optB88-vdW//rev-vdW-DF2 gives the elementary step cyclo[CCH2CH(O)CHCHCH]* + O* -> cyclo[CCHCH(O)CHCHCH]* + OH* on the Mo(110) surface (remark: not checked against measurements) a ΔE of reaction with adsorbates at infinite separation of 0.88 eV.